gaseous nBu, name: butyl radical by binary-encounter-Bethe (BEB) theory on G0W0 levels//ωB97X-D3(BJ) (remark: not checked against measurements) → electron energy at the peak of the ionisation cross section 72 eV
In(CH3)Cl2 + HCl → InCl3 + CH4 (gas-phase protonolysis) by PW6B95-D3(BJ)//ωB97X-D3(BJ) → 298 K reaction enthalpy -105.5 kJ mol⁻¹
cubic Sc2O3 (Ia-3, cubic), vacancy–H complex (V_O–H_i), charge +1, atom: Sc with 5 O at 2.04 to 2.14 Å and 1 H at 2.17 Å, 2.2 Å from the defect by r2SCAN ΔSCF (remark: such values missed their lab check, which had only other elements; the H fills the vacancy) → ΔEB(Sc 2p) relative to the same site in the perfect lattice 0.26 eV, Sc 2p BE shift referenced to the mean over Sc sites in the pristine host 0.24 eV, Sc 2p initial-state CLS vs. the equivalent site in defect-free bulk 0.35 eV, final-state contribution to the Sc 2p core-level shift relative to the same site in the perfect crystal -0.09 eV
post-reaction complex for the gas-phase ligand metathesis ReF6 + AlCl3 → ReClF5 + AlCl2F, doublet spin state by PW6B95-D3(BJ)//ωB97X-D3(BJ) (remark: not checked against measurements; strong spin-orbit coupling is left out) → H(298 K) − ΣH(free reactants, 298 K) -81.4 kJ mol⁻¹
clean anatase-TiO2(101), reaction NH3 → NH2* + H* (dissociative adsorption), calculated in a cell of 1.16 square nanometers by r2SCAN+rVV10 (remark: so low a frequency is only rough) → transition-state ν_imag (lower bound) 192 cm-1
[Mn(C2H8N2)2(H2O)2]²⁺ dissolved in water, octahedral, sextet, ligand bound by 4 amine N; ligand, in any protonation state: ethylenediamine by ωB97M-V/SMD//B3LYP-D4 with no outer waters → minimum WBI(Mn–N_amine) 0.17, highest Mn–amine N Wiberg bond index to the ligand 0.18, Wiberg bond index between manganese and the aqua ligand 0.13
TiSi (Pnma, orthorhombic), diffusion of interstitial He, at the highest-energy saddle point for 3D diffusion, He coordinated by 1 Ti and 1 Si by DFT-r2SCAN → lower He vibrational frequency ħω normal to the jump path in a rigid host lattice 84 meV, higher vibrational energy ħω of He perpendicular to the migration path (host atoms fixed) 146 meV
subsurface interstitial B under the Si-terminated MnP-type RhSi(011) surface, axis order b < a < c, 1.3 nm⁻² of B, most stable site (depth ≤ 2.15 Å) by rev-vdW-DF2 (remark: metastable, as a structure with a displaced host atom lies lower) → ν_min(B) (lowest of 3 modes, fixed host) 347 cm-1, B vib. freq. (fixed host, 2nd highest of 3 modes) 493 cm-1, highest of the three vibrational frequencies of B (host atoms fixed) 552 cm-1
Hg-doped InP (F-43m, 6.1×10²⁰ cm⁻³, 3.12% of In sites substituted), periodic dopant array, charge state q = 0, cell fixed to the undoped r2SCAN+rVV10 lattice, no SOC by TASK on r2SCAN geometries (remark: not checked against measurements) → p/NA 1
amorphous In-Ga-Zn oxide (In:Ga:Zn = 5:1:3), O atom (bonded to 3 In and 1 Ga; 3.00 Å from the defect) at an O vacancy holding two H (charge 0; as two H on metals; the missing O was bonded to 2 In and 2 Zn; nearest metals In at 2.1 Å, Zn at 2.3 Å, In at 2.4 Å, Zn at 2.6 Å and Zn at 3.7 Å) by DFT-r2SCAN (remark: not checked against measurements; a learned potential made the glass; with the core hole its sign may differ) → O 1s BE shift (initial state only) vs. mean O BE of the defect-free film -0.27 eV, initial-state O 1s core-level shift (CLS) from the same atom's binding energy in the pristine structure 0.04 eV
indium interstitial in amorphous CaMgSi2O6, charge state q = 0, lowest-energy site per supercell, averaged over supercells by DFT-r2SCAN (remark: a learned potential made the glass) → Bader charge of In 0.61 e, total magnetization 1 Bohr magnetons
SiC (P63mc, hexagonal), Cl_C at the C core of the vacancy-type Frank partial dislocation, 4H polytype, b = 1/4[0001], line direction ⟨11-20⟩, fault plane (0001), lowest-energy core found, one defect every 12.3 Å along the line by DFT-r2SCAN (remark: this method missed its lab check in Si) → segregation energy from the bulk (charge state +3) to the dislocation core (charge state 0), Fermi level at mid-gap, sign chosen so that positive means attraction 3.71 eV, binding energy to the dislocation in charge state +1 (positive = attractive) 3.71 eV, binding energy to the dislocation in charge state 0 (positive = attractive) 5.02 eV
Nb2N (P-31m, trigonal), vanadium diffusing by the vacancy mechanism, substituting for Nb, as a complex with a vacant Nb site by DFT-r2SCAN (remark: this method missed its lab check) → extrinsic diffusion activation energy (fixed vacancy concentration) 2.83 eV
monoclinic ZrO2, N–F complex (N_O–F_i), charge -1, spin 1/2, on the O site with 3 Zr at a mean 2.09 Å, about C1 symmetry, nucleus: F with 1 N at 2.16 Å, 3 Zr at 2.23 to 2.54 Å and 3 O at 2.36 to 2.47 Å, part of the defect, 2.16 Å from the atom with the most spin by DFT-HSE06 (remark: this charge is never the stable one; in a test radical the isotropic part was over 25% off the all-electron value) → Fermi contact hyperfine constant for ¹⁹F 525 MHz, ¹⁹F axial hyperfine parameter (A∥ − a_iso)/2 145 MHz
Si0.5Ge0.5(100)-(2×1) with one F per dimer atom, etch step F(g) → F (on the site's own Si), with the surface's Si-Si parted (the first reaction of F• near the Si-Ge dimer bond of (*GeF)(*Si)2SiF), initial Si coordination: F at 1.59, Si at 2.35, Si at 2.36, Ge at 2.47 Å, lateral cell area 1.22 nm² by r2SCAN+rVV10 (remark: its electronic state is in doubt; one random arrangement of the alloy) → ΔZPE of reaction (separated reactants → product) 0.06 eV
Cl on O's site in amorphous In-Zn oxide (In:Zn = 1:3), at an O site originally bonded to Zn at 1.92 Å, Zn at 2.15 Å, In at 2.17 Å, In at 2.43 Å by HISS (remark: a learned potential made the glass; not checked against measurements; one site in one model; includes a lasting rearrangement of the glass) → Fermi level, counted upwards from the conduction band minimum, at which the ion takes two electrons and parts into a neutral O vacancy and a distant ion (charge +1) 0.54 eV
surface step Al(N(CH3)2)2* + CuI* → Al(N(CH3)2)2I* + Cu* at θ-CuAl2 (101), Al/Cu termination by RPBE//rev-vdW-DF2 (remark: this method puts whole depositions too far uphill) → energy change of the surface reaction, each species adsorbed on its own -0.29 eV
sodium interstitial in amorphous GeS2, charge q = +1, EF − E_VBM = Eg/2, mean of the per-cell minimum-energy sites by DFT-r2SCAN (remark: not checked against measurements; a learned potential made the glass; the guest binds to a flaw of the glass in some cells; the glass settled further in some cells) → E_sol (ref. bulk Na) -1.86 eV, E_sol vs. isolated Na atom -2.94 eV
TiN(111), with a full layer of F in the places of the next N, recoil ejection of N from the surface, kick along the outward normal to the N atom, which has 6 N-Ti bonds to the surface and lies 2.45 Å below the highest atom, 0.93 nm² cell at 0 K by r2SCAN+rVV10 on r2SCAN geometries (remark: not checked against measurements) → single-point removal energy of neutral N with no geometry optimization 8.55 eV
a single Zr adatom at an A step (with a square microfacet) of Pd(111) by transition-state theory on PBEsol (remark: the same calculation in r2SCAN+rVV10 missed its lab check on barriers; the adatom is metastable, as it's lower once it enters or rearranges the surface; only a scale, as the barrier is under 3 kT) → terrace diffusion hop rate per path at 250 °C 3.5e+11 s⁻¹, terrace diffusion hop rate per path at 400 °C 5.6e+11 s⁻¹
amorphous Si4O5N2, reaction Si-O + H2 → Si-H + H-O of one molecule with one Si-O bond, at one 1.65 Å bond picked as typical, with the attacked Si bonded to 2 O and 2 N, and the leaving O to 2 Si at an angle of 139° to the bond by r2SCAN on r2SCAN+rVV10 geometries (remark: barely checked against measurements; a learned potential made the glass; probably about 0.2 eV too low, to judge by coupled cluster on molecules; the highest of 2 saddles) → energy of the transition state with respect to the separated reactants (free molecule and glass) 2.77 eV, activation energy relative to the molecule's lowest-energy state next to the bond 2.54 eV
HNMe2 adsorbed on α-cristobalite SiO2(101) with 4.9 NH2 per nm², coverage 0.61 per nm², intact by r2SCAN+rVV10 (remark: not checked against measurements; the surface is metastable, as it has a lower form) → E_slab+ads − E_slab − E_ads,free -0.53 eV
intermediate in the aqueous cleavage of the Si-C bond of SiH-CH2 at a corner of the cage Si4(CH2)6, whose other corners bear H (a cluster model of SiC) by F⁻, 3 further explicit waters, etchant at 1 mol/L, associative path; at this point: adduct by ωB97M-V/SMD//B3LYP-D4 → Si-C Wiberg bond order (bond to the leaving group) 0.66, IAO partial charge of the central Si 1.30 e, IAO atomic charge on the departing C atom -1.09 e, Wiberg bond index of the newly formed Si–F bond 0.32
O vacancy with one H inside, in amorphous GaZnO (cation ratio Ga:Zn = 5:1) by DD-PBE0 (remark: a learned potential made the glass; not checked against measurements; leaves out levels buried in the valence band) → standard deviation across sites of the occupied Kohn–Sham defect state energy, in the -1 charge state 0.25 eV